Relaxed structures from a DFT study of the aqueous cleavage of the Al-Sb bond of AlCl2(H2O)-SbH2 (a cluster model of AlSb) by HF; 3 further explicit waters

They can include metastable forms and fragments. Learned potentials proposed many of the starting structures.

The reactants' complex (1 Al, 2 Cl, 1 F, 11 H, 4 O and 1 Sb atoms, singlet), relaxed in B3LYP-D4 in a continuum of water:
20
pbc="F F F"
O -0.091 -1.099 -0.254
Al -0.282 -1.051 1.57
Cl -1.58 -2.741 2.012
Cl -1.423 0.783 2.01
Sb 2.161 -0.947 2.592
F -1.668 1.967 -2.267
O 1.916 0.469 -0.98
O -2.062 -0.704 -1.854
O -0.036 2.361 -0.537
H 0.684 -0.575 -0.617
H -0.891 -0.964 -0.882
H 2.34 -2.659 2.569
H 1.57 -0.987 4.207
H -0.97 2.147 -1.535
H 2.354 0.406 -1.844
H 2.623 0.394 -0.316
H -2.034 0.259 -2.052
H -2.914 -0.851 -1.414
H 0.733 1.761 -0.704
H -0.43 2.03 0.294

The products' complex (1 Al, 2 Cl, 1 F, 11 H, 4 O and 1 Sb atoms, singlet), relaxed in B3LYP-D4 in a continuum of water:
20
pbc="F F F"
O -0.657 -0.96 -1.063
Al -0.333 -2.213 0.18
Cl 1.713 -2.84 -0.001
Cl -1.699 -3.853 -0.082
Sb 2.034 1.461 0.43
F -0.619 -1.496 1.698
O 1.063 -0.227 -2.846
O -2.001 1.12 -0.499
O -1.424 1.102 2.147
H -1.234 -0.127 -0.853
H 0.022 -0.711 -1.779
H 1.865 0.487 1.832
H 3.467 2.183 1.049
H -1.088 0.183 2.118
H 1.573 -0.963 -3.223
H 1.71 0.291 -2.336
H -1.869 1.205 0.483
H -2.956 1.005 -0.628
H 1.064 2.704 1.116
H -0.629 1.649 2.255

An intermediate (1 Al, 2 Cl, 1 F, 11 H, 4 O and 1 Sb atoms, singlet), relaxed in B3LYP-D4 in a continuum of water:
20
pbc="F F F"
O 1.909 -0.048 1.578
Al 0.487 -1.512 -2.019
Cl 0.736 -2.462 -3.969
Cl 1.977 -2.415 -0.663
Sb 0.609 1.143 -1.972
F -1.043 -2.043 -1.418
O -0.876 2.818 0.911
O -2.1 -1.159 0.91
O -0.555 0.525 2.049
H 1.978 -0.767 0.919
H -0.51 2.653 0.017
H 0.028 1.312 -3.581
H 2.244 1.187 -2.499
H -1.72 -1.511 0.074
H 2.373 -0.378 2.364
H -0.721 1.436 1.614
H -1.807 3.05 0.761
H -2.272 -1.935 1.466
H 0.422 0.273 1.87
H -1.161 -0.168 1.587

The products' complex (1 Al, 2 Cl, 1 F, 11 H, 4 O and 1 Sb atoms, singlet), relaxed in B3LYP-D4 in a continuum of water:
20
pbc="F F F"
O -1.068 1.805 1.755
Al -0.223 0.082 -1.48
Cl 1.632 -1.112 -2.126
Cl -1.353 -1.711 -0.574
Sb 1.443 -2.784 1.77
F -1.033 0.077 -3.024
O -1.653 1.325 -0.837
O 0.683 0.474 0.217
O 0.681 1.801 -2.046
H 0.061 -3.437 2.55
H -0.877 2.697 2.088
H 1.485 -4.064 0.631
H 2.507 -3.616 2.835
H 1.103 -0.296 0.647
H 0.158 0.94 0.919
H -1.647 1.582 0.118
H -2.554 1.023 -1.038
H 1.641 1.854 -1.899
H 0.541 2.017 -2.983
H -1.526 1.344 2.477

An intermediate (1 Al, 2 Cl, 1 F, 11 H, 4 O and 1 Sb atoms, singlet), relaxed in B3LYP-D4 in a continuum of water:
20
pbc="F F F"
O 0.812 0.048 1.225
Al 1.99 0.757 0.065
Cl 3.726 1.38 1.147
Cl 1.097 2.4 -1.015
Sb -0.674 2.032 3.494
F 2.352 -0.499 -1.038
O 0.138 -1.622 -1.941
O -0.876 -1.871 0.447
O -0.913 0.459 -2.919
H 0.342 0.654 1.953
H 0.172 -0.677 0.964
H -1.789 0.838 4.067
H -1.861 2.62 2.38
H -0.336 -0.789 -2.361
H 1.053 -1.317 -1.705
H -0.319 -1.8 -1.053
H -0.779 -2.73 0.892
H -1.81 -1.623 0.552
H -0.472 1.191 -2.447
H -1.856 0.548 -2.703
